{"formula": "CaY4Bi5", "sg": "Immm, orthorhombic", "case": "(011) surface, terminated by a half-occupied layer of Ca over Bi", "xc": "r²SCAN+rVV10", "mean of the two principal surface stresses (tension positive) [N/m]": 0.6}
{"formula": "In3GaN4", "sg": "Cm", "case": "O on N's site, site 2a at 0.43 0 0.1", "xc": "r²SCAN with HSE06 band edges", "remark": "further charges may be stable; Its formation energy is below zero at every Fermi level, so either the crystal takes up this defect in bulk, or a competing phase that would limit it isn't listed", "(+/0) CTL above the VBM [eV]": 1.00, "(+/0) CTL below the CBM [eV]": 0.01}